Computed values

[r2SCAN] clinoenstatite-type MgGeO3, molybdenum substituting for magnesium (site 2 of 2), 12.5% Mo doping: lattice parameter a = 9.635 Å, lattice constant b = 8.968 Å, c-axis lattice parameter = 5.227 Å, avg. dopant–NN distance (6 neighbors) = 2.136 Å, per-atom volume change ΔV/V_0 = 1.949 %
[r2SCAN] orthorhombic SnNbTi2 (Cmcm): V/N = 18.0 Å³ per atom
[HSE06] hexagonal AuIr2La3Mg3(10-10) surface (P-62m), thickness t = 19.6 Å: electronic density of states near the Fermi level (within about 0.2 eV) = 0.519 states/eV per atom
[PBEsol] cubic Co7Cr (Fm-3m), manganese substituting for chromium, 1 out of 4 (remark: doubtful): electronic density of states near the Fermi level (within about 0.4 eV) = 1.372 states/eV per atom, near-E_F spin polarization = -28.98 %, net magnetic moment of the simulation cell (spin only) = 34.3 μB, largest local magnetic moment (spin contribution) = 2.622 μB
[PBEsol] ScZrZn2 (Cmcm): formation energy from the elements = -0.33 eV atom⁻¹
[r²SCAN+rVV10] tetragonal Al3Ir2Mn(110) surface (P4/mmm), thickness t = 8.3 Å: workfunction = 4.91 eV
[vdW-DF-cx] pseudobrookite-type Ti2MgO5, gallium substituting for magnesium, 25% Ga doping (remark: doubtful): net magnetic moment of the simulation cell (spin only) = 0.452 μB, largest local magnetic moment (spin contribution) = 0.067 μB
[r2SCAN] antifluorite Na2Se: lattice parameter a = 6.767 Å; vs experiment: a = 6.81 Å (fluorite, X-ray diffraction)
[PBEsol] ZrPd2Si2 (Cmc21), (010) surface, 16.8 Å film: electronic density of states near the Fermi level (within about 0.2 eV) = 0.490 states/eV per atom
[SOGGA] orthorhombic NiRh2YSi2 (Imma): electronic density of states near the Fermi level (within about 0.4 eV) = 0.409 states/eV per atom
[PBEsol] tetragonal Ni2PtCo(110) surface (P4mm), thickness t = 5.5 Å: electronic density of states near the Fermi level (within about 0.2 eV) = 1.491 states/eV per atom, near-E_F spin polarization = -67.67 %, largest local magnetic moment (spin contribution) = 1.989 μB
[WC] cubic InZnY2(110) surface (Fm-3m), thickness t = 12.8 Å (remark: doubtful: it includes the strain energy of another functional's geometry): surface energy γ = 1.13 J/m2
[PET-MAD-S 1.6+D3(BJ) (machine-learned potential)] monoclinic PtSnS2Se2 (Cm): formation energy from the elements = -0.49 eV atom⁻¹
[r²SCAN+D3(BJ)] monoclinic ordered In0.75Ga0.25Se0.75S0.25 (Pm), sheet, number of layers: 1: theoretical lowest direct bandgap = 2.115 eV
[GW (G0W0@PBE)] monoclinic ordered GaP0.5Sb0.5(010) surface (Cm), thickness t = 4.1 Å: theoretical VBM–CBM gap = 2.65 eV
[HSE06] CaPdIn2 (Cmcm), (001) surface, 7.7 Å film: theoretical VBM–CBM gap = 0.00 eV